Formula, Theory, Remark, "ΔE_ads relative to the free atom, after incorporation into or rearrangement of the surface [eV]"
single Pd adatom on clean InAs(110), r2SCAN+rVV10, "this method missed its lab check on metal adatoms; one such structure, met by chance", -3.977
single Hf adatom at a triangular-microfacet step edge (B step) on the (111) face of Cu, r2SCAN+rVV10, "this method missed its lab check on metal adatoms; one such structure, met by chance", -6.104